DFT results

PET-OMat-S (machine-learned potential) gives an isolated sheet of S1 Sn1 (remark: without LO-TO splitting) a highest phonon wavenumber at q = 0 (without LO–TO splitting) of 254 cm^-1.